First-principles data

With r²SCAN with HSE06's shift, we obtain for Zr-doped Nb₂O₅ glass (17 cation % Zr) (remark: a learned potential made the glass) a theoretical E_g (Tauc) of 4.29 eV.

With r²SCAN+rVV10, we obtain for Ca-doped SiO₂ glass (6 cation % Ca) (remark: a learned potential made the glass) a dens. of 2.353 g cm⁻³, a Young's modulus E of 70.0 GPa, a mean cationic coordination number ⟨CN⟩ of 4.08, an average bond length d_avg of 1.682 angstrom and a formation energy per atom (E_form) of -2.99 eV per atom.

Calculations on Si₂₃.₉B₁₃Al₅O₂₅N₃₃.₁ glass with r²SCAN+rVV10 (remark: a learned potential made the glass) yield a dens. of 2.583 g cm⁻³, a Young's modulus E of 153 GPa, a mean cationic coordination number ⟨CN⟩ of 3.72, an average bond length d_avg of 1.649 angstrom and a formation energy per atom (E_form) of -1.74 eV per atom.

With r²SCAN with HSE06's shift, we obtain for silver-silicon-sulfur glass (18 at.% Ag, 25 at.% Si and 57 at.% S) (remark: a learned potential made the glass; this method failed a lab check: Tauc gap, between like materials) a theoretical E_g (Tauc) of 2.90 eV.